Calculated properties

Calculations on Cd2AsCl in #156 with PET-MAD-S 1.6 (machine-learned potential) yield a Hill shear modulus of 10.32 GPa, a Young's modulus E in the Hill approximation of 27.92 GPa, an elastic constant C11 of 67.27 GPa, an elastic constant C12 of 41.53 GPa, an elastic constant C13 of 17.75 GPa and an elastic constant C33 of 31.04 GPa.
Calculations on ordered InSb0.25P0.75 in #215 with LDA yield a Hill shear modulus of 27.25 GPa, a Young's modulus E in the Hill approximation of 71.22 GPa, a Γ-point frequency of the computational cell's topmost phonon branch of 304.4 cm^-1, a formation energy referenced to the F-43m phases of InP and InSb of 39.10 meV/atom, a Poisson's ratio νH in the Hill approximation of 0.307 and an estimated Vickers hardness (empirical correlation) of 4.114 GPa.